Within r2SCAN+rVV10, C7H8ClN3O4S2 [P21] is found to have an electrons per atom (filled shells, N 2p) of 3.9, a band centre from the valence band top (filled shells, N 2p) of -5.37 eV, an electrons per atom (filled shells, S 3p) of 1.5, a band centre from the valence band top (filled shells, S 3p) of -7.76 eV, an electrons per atom (filled shells, Cl 3p) of 5.0 and a band centre from the valence band top (filled shells, Cl 3p) of -3.42 eV. Within r²SCAN, Mg6IrAu5 intermetallic [Cmmm] is found to have an electrons per atom (filled shells, Ir 5d) of 8.7, a band centre from the Fermi level (filled shells, Ir 5d) of -2.10 eV, an electrons per atom (filled shells, Au 5d) of 9.8 and a band centre from the Fermi level (filled shells, Au 5d) of -5.10 eV. Within r²SCAN, the magnesium rhodium boride Mg2Rh5B3 [P4/mbm] is found to have an electrons per atom (filled shells, Rh 4d) of 8.3, a band centre from the Fermi level (filled shells, Rh 4d) of -3.08 eV, an electrons per atom (filled shells, B 2p) of 2.5 and a band centre from the Fermi level (filled shells, B 2p) of -4.46 eV. Within r²SCAN, MgHfPd2Bi2 intermetallic [I-42d] is found to have an electrons per atom (filled shells, Hf 5d) of 2.8, a band centre from the Fermi level (filled shells, Hf 5d) of -2.97 eV, an electrons per atom (filled shells, Pd 4d) of 9.3, a band centre from the Fermi level (filled shells, Pd 4d) of -4.23 eV, an electrons per atom (filled shells, Bi 6s) of 1.7 and a band centre from the Fermi level (filled shells, Bi 6s) of -11.83 eV. Within r²SCAN, the titanium chromium carbide TiCrC [P-62m] is found to have an electrons per atom (filled shells, Ti 3d) of 2.9, a band centre from the Fermi level (filled shells, Ti 3d) of -2.61 eV, an electrons per atom (filled shells, Cr 3d) of 5.1, a band centre from the Fermi level (filled shells, Cr 3d) of -2.50 eV, an electrons per atom (filled shells, C 2p) of 3.4 and a band centre from the Fermi level (filled shells, C 2p) of -4.31 eV. ScCoRh2Ga4 intermetallic [R-3m] was studied in r²SCAN, where its electrons per atom (filled shells, Sc 3d) equals 1.9, its band centre from the Fermi level (filled shells, Sc 3d) equals -1.80 eV, its electrons per atom (filled shells, Co 3d) equals 7.9, its band centre from the Fermi level (filled shells, Co 3d) equals -1.99 eV, its electrons per atom (filled shells, Rh 4d) equals 8.4 and its band centre from the Fermi level (filled shells, Rh 4d) equals -2.86 eV. Within r²SCAN, Mg3InSn4 intermetallic [P4/mmm] is found to have an electrons per atom (filled shells, Sn 5p) of 3.0 and a band centre from the Fermi level (filled shells, Sn 5p) of -3.07 eV. C16H13NO [P-1] was studied in r2SCAN+rVV10, where its electrons per atom (filled shells, C 2p) equals 2.8, its band centre from the valence band top (filled shells, C 2p) equals -5.06 eV, its electrons per atom (filled shells, H 1s) equals 0.7, its band centre from the valence band top (filled shells, H 1s) equals -6.01 eV, its electrons per atom (filled shells, O 2p) equals 4.7 and its band centre from the valence band top (filled shells, O 2p) equals -3.85 eV. TiFePtAl [F-43m] was studied in r²SCAN, where its electrons per atom (filled shells, Ti 3d) equals 2.9, its band centre from the Fermi level (filled shells, Ti 3d) equals -2.51 eV, its electrons per atom (filled shells, Fe 3d) equals 7.0, its band centre from the Fermi level (filled shells, Fe 3d) equals -1.65 eV, its electrons per atom (filled shells, Pt 5d) equals 8.9 and its band centre from the Fermi level (filled shells, Pt 5d) equals -4.68 eV. the cesium lithium neptunium oxide CsLiNpO3 [Cmcm] was studied in r2SCAN+U, where its electrons per atom (filled shells, O 2p) equals 4.9 and its band centre from the valence band top (filled shells, O 2p) equals -3.11 eV. Within r²SCAN, BaPt(PO4)2 [C2/m] is found to have an electrons per atom (filled shells, O 2p) of 5.0 and a band centre from the valence band top (filled shells, O 2p) of -3.78 eV. CsDyZnTe3 [Cmcm] was studied in r2SCAN+rVV10, where its electrons per atom (filled shells, Cs 5p) equals 6.0, its band centre from the valence band top (filled shells, Cs 5p) equals -8.58 eV, its electrons per atom (filled shells, Dy 5d) equals 1.9, its electrons per atom (filled shells, Zn 3d) equals 10, its band centre from the valence band top (filled shells, Zn 3d) equals -6.97 eV and its electrons per atom (filled shells, Te 5s) equals 1.8.